TASK on r2SCAN geometries gives SiGe:Tl (F-43m, [Tl] = 1.5×10²¹ cm⁻³, 6.25% of the Si sublattice) (ordered alloy phase, periodic dopants in the neutral charge state, undoped r2SCAN lattice vectors, spin-orbit effects omitted) (remark: not checked against measurements) a position of the L conduction-band minimum relative to E_c before doping of 0.541 eV and a L-valley energy relative to the conduction band edge (doped minus undoped) of 0.020 eV.